HSE06 gives TaCo<sub>2</sub>Cu (P4/mmm) (remark: doubtful: the average over energy may be far from the value at the Fermi level itself, and can even change the other way) a near-Fermi-level density of states (DOS, window half-width ≈ 0.4 eV) of 0.143 states/eV per atom.
optB88-vdW predicts that Hf<sub>8</sub>Ni<sub>4</sub>AsP<sub>3</sub> (Cm) (remark: doubtful: it includes the strain energy of another functional's geometry) has a ΔH<sub>mix</sub> relative to Hf<sub>2</sub>NiP (P21/m) and Hf<sub>2</sub>NiAs (P21/m) of 2.520 meV/atom.
PBEsol gives a neutral Pt self-interstitial (Pt<sub>i</sub>) in Sr<sub>3</sub>Pt<sub>4</sub>Zn<sub>4</sub> (I-42m) (33-atom cell, from the pure elements) an E<sub>form</sub> of 0.0 eV.
PBEsol predicts that KLa<sub>2</sub>TaO<sub>6</sub> (R3) has a calculated largest eigenvalue gap in the neighborhood of the Fermi level of 3.717 eV and a calculated HOMO-LUMO gap of 3.717 eV.